Calculations on a surface Si atom (bonded to 3 Si; 0.7 Å below the surface's top heavy atom; one of 4 alike) of bare (100)-oriented silicon surface with asymmetric dimers in a primitive (2×2) pattern with r2SCAN ΔSCF on r2SCAN+rVV10 geometries (remark: less sure, as electrons probably drifted into a level that the hole pulls down) yield a binding energy Eb of the silicon 2p3/2 level with respect to the vacuum level on a scale anchored to one measured peak of 104.46 eV, a ΔBE(Si 2p3/2) vs. the substrate peak of 0.21 eV and a ΔBE_final(Si 2p3/2) vs. substrate peak of -0.33 eV.

Calculations on a Si atom (in C4H11NSi; bonded to N and 2 C, and to O of the surface) of the adsorbed product of the step O-SiMe2(NMe2)* + H → O-SiMe2(NMeCH2)* + H2 (earlier: SiMe2(NMe2)2 binds at O-H and loses NMe2 as HNMe2) on low-cristobalite SiO2 (101) facet terminated by single silanols at 4.9/nm² (coverage 0.61 per nm²) with HSE06 ΔSCF on r2SCAN+rVV10 geometries (remark: its lab check passed, but had no case like this; the product may have lower forms) yield a Si 2p3/2 core-electron binding energy (CEBE) from the adsorbate-free substrate's vacuum level on a scale anchored to one measured line of 107.07 eV and a ΔBE(Si 2p3/2) vs. the substrate peak of -1.62 eV.